First-principles data

1. SnSSe (space group Pccm): PET-MAD-S 1.6+D3(BJ) (machine-learned potential) V/N 31 Å³ per atom
2. NaO3 (sodium ozonide) (space group Imm2), (010) surface, thickness t = 16.2 Å: rev-vdW-DF2 E_vac − EF 5.6 eV
3. YMnFeGe2, (100)-cut slab, ~8 Å thick, outermost Mn replaced by Re: PBEsol mean NN distance 2.490 Å, thickness excluding van der Waals radii 6.826 Å, distance from a substituted site to the nearest host atom in the film 2.389 Å
4. MgPd4Sn2 (space group R-3m), (0001) surface, 14.5 Å film: r²SCAN+SOC surface energy 0.7 J m-2
5. Ir2In5, (001) film, about 11 Å thick, with Ga for the outermost In: PBEsol calculated band-gap energy 0.0 eV
6. YGaF6 (space group Fm-3m), (001) surface, thickness t = 8.1 Å: HSE06 mean NN distance 1.916 Å, film thickness t from the outermost nuclear positions 8.015 Å, minimum distance between any two atoms 1.750 Å
7. W2S3Te (space group P2/m): HSE06+D3 lattice parameter a 5.553 Å, b-axis lattice constant 3.229 Å, length of lattice vector c 13.17 Å, mass per unit volume 8.327 g cm⁻³, mean NN distance 2.439 Å, conventional unit cell angle β 92.23 degrees
8. ordered Cd0.5Hg0.5Te0.5S0.5 (space group Cc): PBEsol CdHgS2–CdHgTe2 mixing energy (I-42d endmembers as reference) 16.08 meV per atom
9. AlSnS2 (space group R-3m), neutral C interstitial, 28-atom cell, from the pure elements: optB86b-vdW (remark: doubtful: it includes the strain energy of another functional's geometry) E_form 2.7 eV
10. ordered ScRu2Ga0.5Al0.5 (space group P4/mmm), Sn_Ga, 1 of 4 replaced: PBEsol electronic density of states near the Fermi level (within about 0.4 eV) 1.001 states/eV per atom
11. AgAlSTe (space group I212121), Br_Te, 1 of 8 replaced: WC calculated largest energy gap near the Fermi level 0.672 eV, calculated occupied-unoccupied gap 0.000 eV
12. NiAg2Al5 (space group R3m), Zn_Ag (next to 6 Ag and 6 Al), 1 of 8 replaced: WC electronic density of states near the Fermi level (within about 0.4 eV) 0.426 states/eV per atom
13. TlSe-type In0.5Ga0.5Se, Ga_Se⁰, supercell size: 32 atoms: LDA electronic density of states near the Fermi level (within about 0.4 eV) 0.133 states/eV per atom
14. ScPtPdIn (space group F-43m), (110) surface, thickness t = 4.6 Å: r²SCAN+SOC E_vac − EF 3.9 eV
15. V5MoFe2 (space group I4/mmm), W_Mo, 1 of 4 replaced: r2SCAN electronic density of states near the Fermi level (within about 0.4 eV) 0.659 states/eV per atom
16. 4Hb-TaSe2 (space group P63/mmc), Sc substituting for Ta (site 1 of 2), 1 in 16: BEEF-vdW (remark: doubtful: the cells may differ in a second way, such as a distortion that only some of them made, so their differences needn't come from the stated change) electronic density of states near the Fermi level (within about 0.4 eV) 0.534 states/eV per atom
17. YHfNi2Al4 (space group Amm2), (010) surface, thickness t = 10.1 Å: PET-OMat-S (machine-learned potential) surface energy 1.6 J m-2
18. Ba3Sc4O9 (space group R-3m): PBEsol calculated band-gap energy 3.5 eV
19. MnFe2Ni3 (space group Amm2), (110) surface, thickness t = 4.9 Å: BLYP E_vac − EF 3.5 eV
20. M-yttrium tantalate, Cr_Y, 1 of 4 replaced: PBEsol lattice parameter a 6.866 Å, b-axis lattice constant 10.86 Å, length of lattice vector c 4.973 Å, average nearest-neighbor distance at the 8-coordinate dopant site 2.326 Å, per-atom volume change ΔV/V0 -2.713 %
21. SrLa2Cu6, (10-10)-cut slab, approximately 13 Å in thickness, {11-20}-oriented in the parent hexagonal frame, silver in place of the outermost copper: vdW-DF2 E_vac − EF 4.1 eV
22. IrAsTe (space group P21/c), Ir_i⁰, 24-atom supercell, referenced to the pure elements: PET-OMat-S (machine-learned potential) E_form 2.9 eV
23. KLiCrO4 (space group I-4), (100) surface, thickness t = 13.8 Å: HSE06 calculated band-gap energy 4.5 eV
24. ZrNiSi (space group Pnma), V_Si⁰, 24-atom supercell, referenced to the pure elements: PBEsol E_form 3.8 eV